{"formula": "Ag segregated at the Σ9 (221)[1-10] symmetric tilt grain boundary in fcc Rh", "case": "solute at the most compressed Rh site of the GB, 1 atom per 0.87 nm²", "xc": "DFT-r2SCAN", "remark": "this method missed its lab check", "segregation energy from substitutional solution in bulk rhodium (negative when the solute is bound) [eV]": -0.06}